Relaxed structures from a DFT study of N(CH3)2 adsorbed on Pt(111)

They can include metastable forms and reference structures, such as a clean host or a free molecule. Learned potentials proposed many of the starting structures, and made any amorphous part.

A slab (C2H6NPt76), relaxed in rev-vdW-DF2 with the first 38 atoms held:
85
Lattice="12.1874 0 0 -6.0937 10.5546 0 0 0 25" pbc="T T F"
Pt 0 0 6
Pt 4.811 0.555 6
Pt 9.622 1.111 6
Pt 2.245 1.667 6
Pt 7.056 2.222 6
Pt -0.321 2.777 6
Pt 4.49 3.333 6
Pt 9.301 3.889 6
Pt 1.924 4.444 6
Pt 6.735 5 6
Pt -0.641 5.555 6
Pt 4.169 6.111 6
Pt -3.207 6.666 6
Pt 1.604 7.222 6
Pt 6.414 7.777 6
Pt -0.962 8.333 6
Pt 3.849 8.888 6
Pt -3.528 9.444 6
Pt 1.283 9.999 6
Pt 3.207 0.37 8.283
Pt 8.018 0.926 8.283
Pt 0.641 1.481 8.283
Pt 5.452 2.037 8.283
Pt 10.263 2.592 8.283
Pt 2.886 3.148 8.283
Pt 7.697 3.703 8.283
Pt 0.321 4.259 8.283
Pt 5.132 4.814 8.283
Pt -2.245 5.37 8.283
Pt 2.566 5.925 8.283
Pt 7.377 6.481 8.283
Pt 0 7.036 8.283
Pt 4.811 7.592 8.283
Pt -2.566 8.147 8.283
Pt 2.245 8.703 8.283
Pt -5.132 9.258 8.283
Pt -0.321 9.814 8.283
Pt 4.49 10.369 8.283
Pt 1.606 0.173 10.511
Pt 6.416 0.756 10.541
Pt 11.224 1.31 10.539
Pt 3.86 1.864 10.55
Pt 8.64 2.428 10.544
Pt -1.278 4.082 10.544
Pt 8.346 5.184 10.534
Pt 5.795 6.305 10.52
Pt -1.567 6.843 10.543
Pt 3.202 7.43 10.52
Pt -4.147 7.958 10.533
Pt 0.649 8.518 10.537
Pt 5.453 9.081 10.538
Pt -1.91 9.629 10.54
Pt 2.881 10.207 10.536
Pt 1.287 2.976 10.55
Pt 6.04 3.527 10.635
Pt 3.531 4.633 10.553
Pt 1.008 5.701 10.636
Pt 2.226 1.606 12.738
Pt 4.226 6.239 12.743
Pt -0.006 0.027 12.829
Pt 4.829 0.574 12.828
Pt 9.621 1.156 12.835
Pt -0.317 2.805 12.83
Pt 9.326 3.922 12.845
Pt 6.796 5.056 12.845
Pt -3.167 6.692 12.833
Pt 1.616 7.301 12.85
Pt 6.457 7.826 12.826
Pt -0.939 8.357 12.845
Pt 3.856 8.96 12.83
Pt -3.499 9.444 12.83
Pt 1.29 10.046 12.84
Pt 7.067 2.258 12.862
Pt -0.617 5.582 12.867
Pt 4.522 3.418 12.993
Pt 1.967 4.52 12.993
N 3.219 3.911 14.589
H 2.373 1.955 14.863
H 4.059 5.858 14.924
C 2.746 2.815 15.456
C 3.68 4.987 15.492
H 3.578 2.46 16.087
H 1.921 3.178 16.091
H 4.496 4.606 16.128
H 2.84 5.322 16.122

A slab (C2H6NPt76), relaxed in rev-vdW-DF2 with the first 38 atoms held:
85
Lattice="12.1874 0 0 -6.0937 10.5546 0 0 0 25" pbc="T T F"
Pt 0 0 6
Pt 4.811 0.555 6
Pt 9.622 1.111 6
Pt 2.245 1.667 6
Pt 7.056 2.222 6
Pt -0.321 2.777 6
Pt 4.49 3.333 6
Pt 9.301 3.889 6
Pt 1.924 4.444 6
Pt 6.735 5 6
Pt -0.641 5.555 6
Pt 4.169 6.111 6
Pt -3.207 6.666 6
Pt 1.604 7.222 6
Pt 6.414 7.777 6
Pt -0.962 8.333 6
Pt 3.849 8.888 6
Pt -3.528 9.444 6
Pt 1.283 9.999 6
Pt 3.207 0.37 8.283
Pt 8.018 0.926 8.283
Pt 0.641 1.481 8.283
Pt 5.452 2.037 8.283
Pt 10.263 2.592 8.283
Pt 2.886 3.148 8.283
Pt 7.697 3.703 8.283
Pt 0.321 4.259 8.283
Pt 5.132 4.814 8.283
Pt -2.245 5.37 8.283
Pt 2.566 5.925 8.283
Pt 7.377 6.481 8.283
Pt 0 7.036 8.283
Pt 4.811 7.592 8.283
Pt -2.566 8.147 8.283
Pt 2.245 8.703 8.283
Pt -5.132 9.258 8.283
Pt -0.321 9.814 8.283
Pt 4.49 10.369 8.283
Pt 1.608 0.185 10.538
Pt 11.233 1.297 10.539
Pt 8.665 2.404 10.532
Pt 1.294 2.961 10.533
Pt 6.094 3.516 10.538
Pt -1.277 4.074 10.538
Pt 3.529 4.621 10.533
Pt 8.341 5.181 10.541
Pt 0.965 5.739 10.543
Pt 5.772 6.293 10.54
Pt -1.602 6.851 10.536
Pt 3.208 7.406 10.541
Pt -4.165 7.957 10.532
Pt 0.647 8.514 10.539
Pt 5.454 9.072 10.541
Pt 2.89 10.187 10.535
Pt 6.403 0.733 10.583
Pt 3.873 1.823 10.604
Pt -1.911 9.64 10.578
Pt -0.001 0.011 12.836
Pt 9.636 1.121 12.835
Pt 2.223 1.687 12.829
Pt 7.094 2.259 12.809
Pt -0.317 2.792 12.834
Pt 4.495 3.375 12.828
Pt 9.321 3.901 12.836
Pt 1.933 4.454 12.835
Pt 6.747 5.016 12.836
Pt -0.631 5.557 12.839
Pt 4.176 6.125 12.835
Pt -3.201 6.672 12.834
Pt 1.616 7.222 12.842
Pt 6.412 7.784 12.833
Pt -0.946 8.306 12.824
Pt 3.86 8.893 12.839
Pt -3.553 9.432 12.809
Pt 1.323 9.989 12.826
Pt 4.823 0.562 13.016
N 4.852 0.513 14.991
H 6.442 1.867 15.261
H -2.955 9.874 15.263
H -1.402 9.022 15.524
H 6.862 0.152 15.563
C 6.059 0.919 15.673
C -1.934 9.994 15.663
H 5.848 1.046 16.75
H -1.986 10.208 16.745
